- rhombohedral InScTe2 (space group No. 166), compare: mixture: LDA V_LDA 27.95 Å³ per atom, LDA formation energy -0.847 eV/atom
- triclinic CuH2O8S2 (space group No. 2): r2SCAN+U+rVV10 B0 33 GPa
- Si7B5C7 (space group Cm): r2SCAN modulus of rigidity 180 GPa, modulus of elasticity 420 GPa
- tetragonal Al2O6SrTh (space group No. 139): r2SCAN B0 196 GPa
- orthorhombic Ba3Ga2N4 (space group No. 52): r2SCAN magnetization M 0.00 Bohr magnetons per atom
- orthorhombic Ge2S6Sn (space group No. 43): HSE06 theoretical direct gap Eg^dir 3.42 eV, theoretical energy gap including spin-orbit interaction 3.40 eV
- tetragonal Ni2O4Th (space group No. 129): r2SCAN+U ΔEf -2.40 eV/atom
- La2TiO5 (space group P21/c): HSE06 theoretical E_gap 5.39 eV
- Ta15V2In2 (space group P4/mmm): r2SCAN crystal density 14.45 g/cm3, decomposition energy ΔEd (compound minus competing phases) 68 meV atom⁻¹, energy of cohesion 6.99 eV/atom, density of states at the Fermi energy 1.12 per eV per atom
- Ca2FeAlO6 (space group P21/c): r2SCAN+U crystal density 4.25 g/cm3, decomposition energy ΔEd (compound minus competing phases) 41 meV atom⁻¹
- monoclinic BaSc4Te8Y (space group No. 10): r2SCAN ΔEf -1.57 eV/atom
- NiPSe (space group Pbca): r2SCAN ΔEf -0.33 eV/atom
- triclinic O48Sn15TeTi8 (space group No. 1): HSE06 mean atomic volume 11.6 Å³ per atom
- monoclinic CuNaO2 (space group No. 12): r2SCAN crystal density 4.32 g/cm3, energy of cohesion 3.82 eV/atom
- Lu3Mg2GaGe2O12 (space group I41/a), (100) surface: r2SCAN surface energy per unit area 2.12 J/m²
- VWHg (space group Pbcm): r2SCAN maximum magnetic moment on an individual atom 1.61 μ_B, μ_0M_s 0.00 T, magnitude of the spin polarisation P at the Fermi energy 0.00 %, energetic preference for ferromagnetism over the lowest-lying alternative ordering -107 meV per magnetic atom